[r²SCAN+rVV10] Cl2 adsorbed on bare Cu2O(111), coverage 0.81 per nm², reacted: split into 2 × Cl (on Cu), 1 Cl-Cl bond opened (remark: the gap nearly closes, so it's sensitive to the cell and method; distant slab atoms move, so it may depend on the cell's size; the surface is metastable, as it has a lower form): shortest bond from adsorbate Cl to surface Cu = 2.11 Å
[r²SCAN+rVV10] WCl6 adsorbed on the clean Cu(111) surface, undissociated, 1.14 molecules/nm²: shortest bond from adsorbate Cl to surface Cu = 2.30 Å, largest change in W-Cl bond length on adsorption = 0.180 Å